Computed values

non-crystalline Ga-Zn oxide of metal composition Ga:Zn = 5:1, O atom (neighbours Ga at 1.84 Å (which has 4 O), Ga at 1.86 Å (3 O), Ga at 1.94 Å (5 O); 3.21 Å from the defect) at an O vacancy holding one H (charge 0; as H on metal; the missing O was bonded to 3 Ga; nearest metals Ga at 1.6 Å, Ga at 1.8 Å, Ga at 2.0 Å, Ga at 3.5 Å and Ga at 3.5 Å)
functional: LAK on r2SCAN geometries
remark: a learned potential made the glass; the structure isn't a minimum in HSE06; this form is never the stable one in HSE06
s-channel spin population in the atom's projector augmented-wave sphere: 0.005 electrons
atomic p spin population (PAW sphere): 0.070 electrons

gas-phase EI fragmentation pathway SiF₂(NH₂)₂ + e⁻ → SiF(NH₂)₂ + F⁺ + 2e⁻
functional: PBE0-D3(BJ)//ωB97X-D3(BJ)
remark: not checked against measurements
0 K thermochemical limit for the reaction: 24.23 eV

bare molybdenum(110), reaction Hf(NMe2)4 → C8H23HfN4* + H* (by C-H scission; Hf(NMe2)4 = tetrakis(dimethylamido)hafnium) at a full inhibitor layer of ethanol (bound by EtOH → C2H5O* + ½ H2; 5.9 per nm²), less one molecule per cell,, 1.54 nm² cell, gas at 10 Pa
functional: transition-state theory on optB88-vdW//r2SCAN+rVV10
remark: not checked against measurements; the reference layer relaxed to a lower form; with estimated vibrations
activation energy for reaction out of the adsorbed state from the Arrhenius equation at 250 °C: 1.19 eV
log10 of the rate constant from the adsorbed state in s⁻¹ at 250 °C: -2.4
lg(k_rev/s⁻¹), T = 250 °C: 3.2
decadic logarithm of the reaction probability per incident molecule at 250 °C: -14.4

single H trapped at an O vacancy in amorphous In–Ga–O with an In:Ga cation ratio of 1:5, charge -1, with H bonded to Ga at 1.58 Å, Ga at 2.08 Å, and 2.45 Å from the nearest O
functional: r²SCAN
remark: a learned potential made the glass; this method's wavenumbers just missed their lab check
wavenumber of the stiffest harmonic H mode: 1745 cm-1
Bader charge of the hydrogen atom: -0.45 e

NiHCl adsorbed on NiAl(110) exposing both Al and Ni atoms
functional: RPBE//rev-vdW-DF2
remark: the same calculation in rev-vdW-DF2 missed its lab check
E_f relative to Ni(s) and HCl(g): -0.51 eV

NH3 adsorbed on fluorinated anatase TiO2(001), with 4.7 terminal F per nm², coverage 0.78 per nm², intact
functional: RPBE-D3//r2SCAN+rVV10
remark: not checked against measurements; the real surface's reconstruction is left out
adsorption energy, negative when adsorption is favourable: -1.03 eV

aqueous-phase ligand substitution [Cu(H₂O)₆]²⁺ + S₂O₃²⁻ → [Cu(S₂O₃)(H₂O)₃] + 3 H₂O, ligand, in any protonation state: thiosulfate
functional: r2SCAN-D4/SMD//B3LYP-D4 with 12 explicit outer waters
remark: the same calculation in ωB97M-V/SMD missed its lab check; the method's mean absolute error on like measurements is 1.9 log units
binding constant expressed as log10 K at 25 °C: 12.4

Ag [Fm-3m], vacancy of Ag
functional: GGA-PBEsol
remark: this method missed its lab check
formation energy relative to the unstrained crystal at -1.5% hydrostatic volume strain: -62 meV
formation energy relative to the unstrained crystal at +1.5% hydrostatic volume strain: 54 meV
E_f(ε) − E_f(0) for biaxial strain ε = -2% in the (111) plane: -104 meV
E_f(ε) − E_f(0) for biaxial strain ε = +2% in the (111) plane: 80 meV
formation energy change ΔE_form (uniaxial stress ∥ [100], -1% strain): -7 meV
formation energy change ΔE_form (uniaxial stress ∥ [100], +1% strain): 5 meV

surface reaction Al(CH₃CH(CH₂)CH₃)(acac)(ads) → Al(acac)(ads) + CH₃CH(CH₂)CH₃(ads) on the Al/Sc termination of Al₃Sc(111), acac: acetylacetonate
functional: harmonic transition-state theory on r2SCAN+rVV10//rev-vdW-DF2
remark: the same calculation in rev-vdW-DF2 missed its lab check on barriers
200 °C forward rate constant, log10(k/s⁻¹): 1.3
300 °C forward rate constant, log10(k/s⁻¹): 3.5
400 °C forward rate constant, log10(k/s⁻¹): 5.0
log10 of the backward rate constant in site⁻¹ s⁻¹ at 300 °C and unit coverages: 6.9

bare amorphous HfO2, etch step CHF3(g) → CF2 (near the surface, with no covalent bond to it) + F (on 1 Hf) + H (on 1 O) (CHF3 breaking its C-F bond), 1.19 nm² cell
functional: r2SCAN+rVV10
remark: not checked against measurements; one patch of a glass that a learned potential made
pre-reaction adsorption energy, negative for a bound state: -0.88 eV
ΔE from the separated reactants to the product: -0.56 eV

amorphous In-Ga oxide (In:Ga = 2:1), O atom (bonded to 2 In and 1 Ga; 3.33 Å from the defect) (the lower in shift of 2 such) at an O vacancy holding two H (charge +2; as one H on metal and a hydroxyl; the missing O was bonded to 3 In and 1 Ga; nearest metals In at 2.1 Å, Ga at 2.1 Å, In at 2.4 Å, In at 2.6 Å and In at 3.3 Å)
functional: r²SCAN
remark: not checked against measurements; a learned potential made the glass; without the cell's charged background, about 0.2 eV higher per unit of positive charge; with the core hole its sign may differ
initial-state O 1s core-level shift (CLS) from the mean O binding energy in the defect-free film: 0.03 eV
initial-state O 1s core-level shift (CLS) from the same atom's binding energy in the pristine structure: 0.16 eV

bare amorphous InGaZnO4, N atom (in C2H6N; bonded to 2 C, and to Ga of the surface) of the adsorbed product of the step Ta(NMe2)5 → Ta(NMe2)4* + NMe2*, coverage 0.86 per nm²
functional: HSE06 ΔSCF on r2SCAN+rVV10 geometries
remark: not checked against measurements; one small patch, and a learned potential made the glass; the product may have lower forms
core-level N 1s binding-energy shift (relative to N bonded to 2 C and Ta in gaseous Ta(NMe2)5, the mean over its unlike such atoms): 1.13 eV

chlorine-passivated silicon (001) surface with 2×1 periodicity, reaction H(g) + Cl* → HCl(g) (abstraction by a radical) at a surface Ge atom next to Si, 2.36 nm² cell
functional: r2SCAN+rVV10
TS distance between the H and Cl atoms that become bonded: 1.94 Å
TS bond length of the Ge–Cl bond that is cleaved: 2.23 Å
lower bound on ν_imag at the transition state: 447 cm-1

β-phase Si₃N₄ (0001) facet with areal densities [Si-H] = 6.0 nm⁻² and [NH] = 6.0 nm⁻², reaction Si-H* + BuSH → Si-SBu* + H2 (BuSH = butanethiol), 1.50 nm² cell, gas at 10 Pa
functional: transition-state theory on rev-vdW-DF2//r2SCAN+rVV10
remark: this method missed its lab check on sticking probabilities
log10(net TOF / s⁻¹) at 150 °C, without competing reactions: -18.6
log10(net TOF / s⁻¹) at 250 °C, without competing reactions: -15.2
log10(net TOF / s⁻¹) at 350 °C, without competing reactions: -12.9
log10(net TOF / s⁻¹) at 450 °C, without competing reactions: -11.2

sapphire (Al₂O₃), Al-site C (C_{Al}), charge +2, spin 1/2, about C1 symmetry, nucleus: O with 4 Al at 1.88 to 2.04 Å, 2.44 Å from the atom with the most spin
functional: r2SCAN on HSE06 geometries
oxygen-17 quadrupole coupling constant (QCC): -1.31 MHz
integrated spin magnetization in the atom's Voronoi volume: 0.178 electrons

single copper adatom on W(110) whose surface layer is a quarter Au
functional: transition-state theory on r2SCAN+rVV10
remark: not checked against measurements; the added element's arrangement is assumed
Γ_hop per path in the easiest direction at 25 °C: 30 s⁻¹
Γ_hop per path in the easiest direction at 100 °C: 4600 s⁻¹
Γ_hop per path in the easiest direction at 250 °C: 1.4e+06 s⁻¹
Γ_hop per path in the easiest direction at 400 °C: 3.3e+07 s⁻¹